Calculations on a TiGe2 (111)/CuGaO2 (01-12) stack with r²SCAN+rVV10 yield a shortest interfacial contact distance of 2.20 Å and an interface dipole of 0.11 eV. Calculations on a film of NiSb2 on 4H-SiC (0001) with r2SCAN meta-GGA yield an interface energy of 1.77 J/m². With r²SCAN with HSE06 band edges, we obtain for the a-ZrO2–crystalline NbC interface, interfacial oxygen 4.5 nm⁻² (remark: a learned potential made the glass; doubtful) a barrier height ΦBp of 3.904 eV. Calculations on a Ca2SnO4 (010)/NaLuS2 (0001) stack with r²SCAN+rVV10 yield a W_sep of 1.19 J/m², a shortest interfacial contact distance of 2.25 Å and an interface dipole of 1.55 eV. With r²SCAN with HSE06 band edges, we obtain for Cd3Al on amorphous Al2O3 (remark: a learned potential made the glass; doubtful) a barrier height ΦBp of 4.621 eV. With HSE06 hybrid DFT, we obtain for an interstitial fluorine impurity at the film-substrate interface of GeO2 on Ge(001) (sheet concentration of 1.55×10¹⁴ atoms/cm²) (remark: a nearly equal site gives another shift; energies inside the insulator are largely the cost of charging the slab; a lone dopant may differ; an idealized interface; this method failed its lab check) an interstitial energy in the germanium interior with respect to the main interface site of 0.96 eV and a ΔE (interface interstitial minus main interface site) of 0.00 eV. Calculations on CdO (100)/PrNbO4 (110) with r²SCAN+rVV10 with HSE06 band edges (remark: 4f levels left out) yield a valence band offset of the film with respect to the substrate of 0.76 eV and a conduction band offset of the film with respect to the substrate of -3.60 eV. Calculations on F-43m CuI(100) on I-42d MgGeAs2(001) with r²SCAN+rVV10 (remark: not checked against measurements) yield a valence band offset of the film with respect to the substrate of 0.97 eV and a conduction band offset of the film with respect to the substrate of 1.28 eV.